First-principles data

r2SCAN+rVV10 run on SiO2 with an amorphous structure, reaction Si-O + H2 → Si-H + H-O of one molecule with one Si-O bond, mean of representative bonds, n = 3 (remark: this method missed its lab check on reaction energies; a learned potential made the glass) finished: Δ_rE relative to the infinitely separated molecule and glass, negative if exoergic = 1.50 eV
PBEsol + Landauer transport run on Σ13 (431)[-111] symmetric tilt grain boundary in CsCl-type NiAl (remark: the same calculation in r2SCAN missed its lab check on pure metals' clean boundaries) finished: resistance–area product (RA) = 0.822 fΩ m², mean electron reflectance = 46.2 %, area-normalised Landauer conductance, G/A = 0.5625 ×10¹⁵ S/m²
PBEsol run on β-phase Si3N4 (0001) surface with areal densities of 6.0 NH2/nm² and 6.0 NH/nm², band of the rock of NH2 bonded to Si (one mode per cell) at the reacting site before the step N-H* + SiH3(NiPr2) → N-SiH3* + HNiPr2, computational cell 1.5 nm² in area (remark: such values missed their lab check in r2SCAN+rVV10; less sure, as it couples to atoms that were held) finished: harmonic frequency = 849 cm-1
ωB97M-V//ωB97X-D3(BJ) run on gas-phase dissociative electron attachment e⁻ + ZrCp(OH)2 → ZrCp(OH)⁻ + OH (remark: not checked against measurements; a ground state's spin is unsure) finished: thermochemical threshold at 0 K = 5.31 eV
LAK on r2SCAN geometries run on Si3Ge (space group P-4m2) in which Sn replaces 3.12% of the Ge atoms (3.8×10²⁰ cm⁻³), ordered alloy, neutral dopants in a periodic supercell, undoped r2SCAN lattice parameters, without SOC (remark: not checked against measurements) finished: free-carrier-to-dopant ratio n_free/N_dop (carriers in host bands) = 0.00
r2SCAN+rVV10 run on clean Si(111)-2×2 with adatoms, gain peak (mostly the symmetric Si-H stretch of SiH2 bonded to C and Si) in the infrared difference spectrum (after less before, reacting groups only, field normal to the surface, 20 cm-1 line width) of the step SiH3CH3(g) → SiH2CH3* + H* (at an adatom and the nearest rest atom (bare Si and bare Si)), computational cell 1.5 nm² in area (remark: the product may have lower forms) finished: harmonic frequency = 2173 cm-1
RPBE run on H2O2/RuAl(110) adsorption system with a bare substrate, 1.00 intact molecules per nm² (remark: the same calculation in r2SCAN+rVV10 missed its lab check; at best metastable, as a reacted form is lower in r2SCAN+rVV10) finished: adsorption energy (negative if bound) = -0.26 eV
binary-encounter-Bethe (BEB) theory on Hartree-Fock orbitals with an ωB97M-V threshold run on gaseous RhMeF, name: fluoro(methyl)rhodium (remark: not checked against measurements; Hartree-Fock's electronic state may differ from DFT's) finished: total electron ionization cross section at 10 eV = 0.0553 Å², total electron ionization cross section at 12 eV = 0.232 Å², total electron ionization cross section at 15 eV = 1.00 Å², total electron ionization cross section at 20 eV = 2.93 Å², total electron ionization cross section at 30 eV = 5.75 Å², total electron ionization cross section at 50 eV = 8.27 Å²